Calculated properties

r2SCAN shifted to the HSE06 gap run on orthorhombic Rb2Zn3SiP4 (space group C222, No. 21) finished: long-wavelength refractive index = 2.69, electronic dielectric constant = 7.22, 589 nm refractive index = 2.95, double refraction at long wavelengths = 0.286, birefringence at a wavelength of 589 nm = 0.431, absorption threshold for vertical transitions at α = 1 μm⁻¹ = 2.27 eV
r2SCAN shifted to the HSE06 gap run on monoclinic CaAg2SiF8 (space group P2/m, No. 10) finished: long-wavelength refractive index = 1.50, electronic dielectric constant = 2.25, 589 nm refractive index = 1.51, double refraction at long wavelengths = 0.036, birefringence at a wavelength of 589 nm = 0.039, Abbe coefficient = 65
r2SCAN+U shifted to the HSE06 gap run on Mn5W(PO4)6 (space group P1) finished: long-wavelength refractive index = 1.89, electronic dielectric constant = 3.56, 589 nm refractive index = 2.09, double refraction at long wavelengths = 0.071, birefringence at a wavelength of 589 nm = 0.216, absorption threshold for vertical transitions at α = 1 μm⁻¹ = 1.95 eV
r2SCAN+U shifted to the HSE06 gap run on MgCoF4 (space group I-42m) finished: long-wavelength refractive index = 1.49, electronic dielectric constant = 2.22, 589 nm refractive index = 1.50, double refraction at long wavelengths = 0.005, birefringence at a wavelength of 589 nm = 0.006, Abbe coefficient = 81
r2SCAN+U shifted to the HSE06 gap run on cordylite-(Ce) NaBaCe2(CO3)4F finished: long-wavelength refractive index = 1.66, electronic dielectric constant = 2.77, 589 nm refractive index = 1.68, double refraction at long wavelengths = 0.147, birefringence at a wavelength of 589 nm = 0.152, Abbe coefficient = 76
r2SCAN shifted to the HSE06 gap run on orthorhombic NdC6N9 (space group Cmcm, No. 63) finished: long-wavelength refractive index = 1.80, electronic dielectric constant = 3.23, 589 nm refractive index = 1.83, double refraction at long wavelengths = 0.583, birefringence at a wavelength of 589 nm = 0.632, Abbe coefficient = 30
r2SCAN+rVV10 shifted to the HSE06 gap run on RbCuCl2 (space group R-3m) finished: long-wavelength refractive index = 1.50, electronic dielectric constant = 2.25, 589 nm refractive index = 1.52, double refraction at long wavelengths = 0.079, birefringence at a wavelength of 589 nm = 0.082, Abbe coefficient = 39
r2SCAN+rVV10 shifted to the HSE06 gap run on rhombohedral HgHfSe2 (space group R3m, No. 160) finished: long-wavelength refractive index = 3.25, electronic dielectric constant = 10.5, 589 nm refractive index = 4.15, double refraction at long wavelengths = 0.272, birefringence at a wavelength of 589 nm = 1.216, absorption threshold for vertical transitions at α = 1 μm⁻¹ = 1.03 eV
r2SCAN+rVV10 shifted to the HSE06 gap run on orthorhombic La2BiCuSe5 (space group Cmc21, No. 36) finished: long-wavelength refractive index = 3.40, electronic dielectric constant = 11.6, 589 nm refractive index = 4.16, double refraction at long wavelengths = 0.111, birefringence at a wavelength of 589 nm = 0.486, absorption threshold for vertical transitions at α = 1 μm⁻¹ = 1.56 eV
r2SCAN shifted to the HSE06 gap run on beta-mercuric chromate finished: long-wavelength refractive index = 2.23, electronic dielectric constant = 4.95, 589 nm refractive index = 2.36, double refraction at long wavelengths = 0.034, birefringence at a wavelength of 589 nm = 0.049, absorption threshold for vertical transitions at α = 1 μm⁻¹ = 3.13 eV
r2SCAN+rVV10 shifted to the HSE06 gap run on triclinic C13H12Cl2N2OZn (space group P-1, No. 2) finished: long-wavelength refractive index = 1.86, electronic dielectric constant = 3.47, 589 nm refractive index = 2.00, double refraction at long wavelengths = 0.578, birefringence at a wavelength of 589 nm = 0.843, absorption threshold for vertical transitions at α = 1 μm⁻¹ = 2.94 eV
r2SCAN+rVV10 shifted to the HSE06 gap run on monoclinic Cs3NbBr7 (space group Cm, No. 8) finished: long-wavelength refractive index = 1.86, electronic dielectric constant = 3.46, 589 nm refractive index = 1.88, double refraction at long wavelengths = 0.051, birefringence at a wavelength of 589 nm = 0.067, absorption threshold for vertical transitions at α = 1 μm⁻¹ = 1.62 eV
r2SCAN shifted to the HSE06 gap run on rhombohedral CsYBe2F8 (space group R32, No. 155) finished: long-wavelength refractive index = 1.40, electronic dielectric constant = 1.95, 589 nm refractive index = 1.40, double refraction at long wavelengths = 0.009, birefringence at a wavelength of 589 nm = 0.009, Abbe coefficient = 100
r2SCAN shifted to the HSE06 gap run on tetragonal LaPuZn2As2O2 (space group P4mm, No. 99) finished: long-wavelength refractive index = 3.11, electronic dielectric constant = 9.66, 589 nm refractive index = 3.36, double refraction at long wavelengths = 0.249, birefringence at a wavelength of 589 nm = 0.202, absorption threshold for vertical transitions at α = 1 μm⁻¹ = 1.27 eV
r2SCAN shifted to the HSE06 gap run on monoclinic LaScGeO5 (space group C2/c, No. 15) finished: long-wavelength refractive index = 1.90, electronic dielectric constant = 3.61, 589 nm refractive index = 1.93, double refraction at long wavelengths = 0.088, birefringence at a wavelength of 589 nm = 0.093, Abbe coefficient = 44
r2SCAN shifted to the HSE06 gap run on Cs3RbCd2Ge2 (space group Pm) finished: long-wavelength refractive index = 3.13, electronic dielectric constant = 9.79, 589 nm refractive index = 3.41, double refraction at long wavelengths = 0.572, birefringence at a wavelength of 589 nm = 0.953, absorption threshold for vertical transitions at α = 1 μm⁻¹ = 0.72 eV
r2SCAN shifted to the HSE06 gap + SOC run on monoclinic Ca4Bi2O (space group P21/m, No. 11) finished: long-wavelength refractive index = 3.77, electronic dielectric constant = 14.2, 589 nm refractive index = 3.66, double refraction at long wavelengths = 0.547, birefringence at a wavelength of 589 nm = 0.282, absorption threshold for vertical transitions at α = 1 μm⁻¹ = 0.19 eV
r2SCAN shifted to the HSE06 gap run on Bi2InS4F (space group C2/m) finished: long-wavelength refractive index = 2.77, electronic dielectric constant = 7.67, 589 nm refractive index = 3.02, double refraction at long wavelengths = 0.276, birefringence at a wavelength of 589 nm = 0.364, absorption threshold for vertical transitions at α = 1 μm⁻¹ = 2.68 eV
r2SCAN shifted to the HSE06 gap run on monoclinic Li2CuPdO4 (space group P2/m, No. 10) finished: long-wavelength refractive index = 2.44, electronic dielectric constant = 5.96, 589 nm refractive index = 2.64, double refraction at long wavelengths = 0.227, birefringence at a wavelength of 589 nm = 0.313, absorption threshold for vertical transitions at α = 1 μm⁻¹ = 2.58 eV
r2SCAN shifted to the HSE06 gap run on half-Heusler HfCoBi (space group F-43m) finished: long-wavelength refractive index = 4.13, electronic dielectric constant = 17.1, 589 nm refractive index = 5.56, absorption threshold for vertical transitions at α = 1 μm⁻¹ = 1.94 eV, calculated absorption onset energy minus bandgap = 0.72 eV, absorption threshold for vertical transitions at α = 10 μm⁻¹ = 1.97 eV
r2SCAN+rVV10 shifted to the HSE06 gap run on Na3Sr3GaP4 (space group P63mc) finished: long-wavelength refractive index = 2.63, electronic dielectric constant = 6.89, 589 nm refractive index = 2.94, double refraction at long wavelengths = 0.031, birefringence at a wavelength of 589 nm = 0.027, absorption threshold for vertical transitions at α = 1 μm⁻¹ = 1.62 eV
r2SCAN+rVV10 shifted to the HSE06 gap run on tetragonal RbK2AgO (space group P4/mmm, No. 123) finished: long-wavelength refractive index = 2.16, electronic dielectric constant = 4.67, 589 nm refractive index = 2.32, double refraction at long wavelengths = 0.030, birefringence at a wavelength of 589 nm = 0.034, absorption threshold for vertical transitions at α = 1 μm⁻¹ = 1.31 eV
r2SCAN shifted to the HSE06 gap run on orthorhombic Li2AgTiF8 (space group Cmmm, No. 65) finished: long-wavelength refractive index = 1.67, electronic dielectric constant = 2.79, 589 nm refractive index = 1.75, double refraction at long wavelengths = 0.312, birefringence at a wavelength of 589 nm = 0.463, Abbe coefficient = 6.1
r2SCAN+rVV10 shifted to the HSE06 gap run on monoclinic CsHg3Br7 (space group C2/m, No. 12) finished: long-wavelength refractive index = 2.06, electronic dielectric constant = 4.26, 589 nm refractive index = 2.16, double refraction at long wavelengths = 0.403, birefringence at a wavelength of 589 nm = 0.474, Abbe coefficient = 13
r2SCAN+U shifted to the HSE06 gap run on wolframite-type nickel molybdate finished: long-wavelength refractive index = 2.47, electronic dielectric constant = 6.08, 589 nm refractive index = 2.61, double refraction at long wavelengths = 0.184, birefringence at a wavelength of 589 nm = 0.228, Abbe coefficient = 13
r2SCAN shifted to the HSE06 gap run on monoclinic magnesium metaborate (space group C2/c, No. 15) finished: long-wavelength refractive index = 1.66, electronic dielectric constant = 2.77, 589 nm refractive index = 1.67, double refraction at long wavelengths = 0.025, birefringence at a wavelength of 589 nm = 0.026, Abbe coefficient = 110 [measured: MgB2O4 (phase not stated): refractive index 1.66 (at 589 nm, greatest principal value)]
r2SCAN+rVV10 shifted to the HSE06 gap run on monoclinic Zr3Sn2S8 (space group C2/m, No. 12) finished: long-wavelength refractive index = 3.26, electronic dielectric constant = 10.6, 589 nm refractive index = 3.75, double refraction at long wavelengths = 0.391, birefringence at a wavelength of 589 nm = 0.268, absorption threshold for vertical transitions at α = 1 μm⁻¹ = 1.40 eV
r2SCAN+rVV10 shifted to the HSE06 gap run on monoclinic Tl2SrUSe4 (space group P2/m, No. 10) finished: long-wavelength refractive index = 2.53, electronic dielectric constant = 6.41, 589 nm refractive index = 2.74, double refraction at long wavelengths = 0.122, birefringence at a wavelength of 589 nm = 0.150, absorption threshold for vertical transitions at α = 1 μm⁻¹ = 2.32 eV
r2SCAN+rVV10 shifted to the HSE06 gap run on tetragonal Rb4SeS (space group P4/mmm, No. 123) finished: long-wavelength refractive index = 1.80, electronic dielectric constant = 3.24, 589 nm refractive index = 1.88, double refraction at long wavelengths = 0.001, birefringence at a wavelength of 589 nm = 0.002, Abbe coefficient = 12
r2SCAN+U shifted to the HSE06 gap run on rhombohedral KNa2UF6 (space group R3, No. 146) finished: long-wavelength refractive index = 1.48, electronic dielectric constant = 2.20, 589 nm refractive index = 1.51, double refraction at long wavelengths = 0.003, birefringence at a wavelength of 589 nm = 0.003, absorption threshold for vertical transitions at α = 1 μm⁻¹ = 3.51 eV
r2SCAN shifted to the HSE06 gap run on trigonal LiGeSbSe3 (space group P3m1, No. 156) finished: long-wavelength refractive index = 4.11, electronic dielectric constant = 16.9, 589 nm refractive index = 5.39, double refraction at long wavelengths = 0.258, birefringence at a wavelength of 589 nm = 0.661, absorption threshold for vertical transitions at α = 1 μm⁻¹ = 1.21 eV
r2SCAN+rVV10 shifted to the HSE06 gap run on tetragonal K4TiS4 (space group P42/nmc, No. 137) finished: long-wavelength refractive index = 1.94, electronic dielectric constant = 3.76, 589 nm refractive index = 2.03, double refraction at long wavelengths = 0.005, birefringence at a wavelength of 589 nm = 0.007, Abbe coefficient = 13